Computed values

formula  space group  case  theory  remark  formation energy E_f [eV]
TaNbC2  R3m  neutral C vacancy (site 1 of 2), 28-atom cell, from the pure elements  PET-OMAD-S (machine-learned potential)  -  1.21
monoclinic RbTl₂InBr₄  P2/m  neutral Tl vacancy (V_Tl) (site 2 of 2), 32-atom supercell, referenced to the pure elements  DFT-r2SCAN  doubtful: it includes the strain energy of another functional's geometry  1.63